Task: estimate the DFT-r2SCAN result for the 99Ru Mössbauer resonance in RuPdPt2 [P4/mmm].
Answer: Ru isomer shift relative to Ru metal -0.24 mm/s, quadrupolar coupling constant at the Ru nucleus -0.09 mm/s, Ru-site V_zz -1.18 ×10²¹ V/m² and (V_xx − V_yy)/V_zz at the Ru site 0.00

Q: What does DFT-r2SCAN give for ordered Mg0.7Zn0.3 [C2/m]?
A: The imaginary part of the interband dielectric function at 0.5 eV is 137, the imaginary part of the interband dielectric function at 0.75 eV is 93, the imaginary part of the interband dielectric function at 1 eV is 55, the imaginary part of the interband dielectric function at 1.25 eV is 39, the imaginary part of the interband dielectric function at 1.5 eV is 34 and the imaginary part of the interband dielectric function at 2 eV is 16.